Q: What does DFT-HSE06 give for the Sc_Ga–Mn_Ga center in wurtzite gallium(III) nitride (space group P6₃mc) (charge +2, spin 1, about Cs symmetry, nucleus: Ga with 4 N at 1.92 to 2.04 Å, 3.2 Å from the atom with the most spin, mean of 2 alike) (remark: the isotropic part lacks core polarization)?
A: The principal value of A(⁶⁹Ga) closest to zero is 23.5 MHz, the ⁶⁹Ga principal hyperfine coupling constant (second largest in magnitude) is 23.8 MHz and the ⁶⁹Ga principal hyperfine coupling constant (largest in magnitude) is 29.0 MHz.